First-principles data

r2SCAN+rVV10 predicts that trigonal Li4AgI5 (space group P3m1) has a shortest Li–I bond length of 2.74 Å and a shortest Ag–I bond length of 2.81 Å.

r2SCAN+rVV10 predicts that trigonal ZrTeS (space group P3m1) has a reflectivity for light of wavelength 450 nm of 26 %, a reflectivity for light of wavelength 550 nm of 39 %, a reflectivity for light of wavelength 633 nm of 51 % and a reflectivity for light of wavelength 650 nm of 53 %.

r2SCAN+rVV10 gives orthorhombic CaInGaBi (space group Pmmm) a Drude plasma energy ħΩ_p of 6.57 eV, a root-mean-square Fermi velocity of 10.5 ×10⁵ m/s, a ρ0 × λ of 12.6 ×10⁻¹⁶ Ω m², a minimum plasma frequency of 6.28 eV, a largest principal plasma frequency of 7.02 eV and a ρ × λ (best axis) of 11.2 ×10⁻¹⁶ Ω m².

r2SCAN+U predicts that triclinic Ba2Cu2F7 (space group P-1) has a mean atomic volume of 17.0 A^3/atom.